First-principles data

zinc-blende GaAs (space group F-43m), vacancy of As next to interstitial H, charge +1, spin 1/2, about Cs symmetry, nucleus: As with 4 Ga at 2.44 to 2.46 Å, 2.46 Å from the atom with the most spin
functional: DD-PBE0 on HSE06 geometries
remark: this charge is never the stable one
⁷⁵As nuclear quadrupole coupling constant: 20.7 MHz
net unpaired spin inside the atomic Voronoi polyhedron: 0.069 electrons

α-aluminium oxide, As replacing O, charge 0, spin 1/2, about C2 symmetry, nucleus: As with 4 Al at 2.15 to 2.28 Å, part of the defect and with the most spin
functional: DD-PBE0 on HSE06 geometries
⁷⁵As nuclear quadrupole coupling constant: 357 MHz
net unpaired spin inside the atomic Voronoi polyhedron: 0.603 electrons

α-quartz SiO2 (space group P3221), As on Si's site next to interstitial H, charge -1, spin 1/2, about C1 symmetry, nucleus: As with 3 O at 1.87 to 1.98 Å, part of the defect and with the most spin
functional: r2SCAN on HSE06 geometries
remark: this charge is never the stable one
⁷⁵As nuclear quadrupole coupling constant: -270 MHz
net unpaired spin inside the atomic Voronoi polyhedron: 0.667 electrons

4H-carborundum, pair made of As replacing Si and a Si vacancy, 4H polytype, charge -2, spin 1/2, on the quasi-cubic site of Si and the quasi-cubic site of Si, about C1 symmetry, nucleus: As with 4 C at 1.81 to 1.96 Å, part of the defect, 4.87 Å from the atom with the most spin
functional: r2SCAN on HSE06 geometries
⁷⁵As nuclear quadrupole coupling constant: -83.0 MHz
net unpaired spin inside the atomic Voronoi polyhedron: 0.002 electrons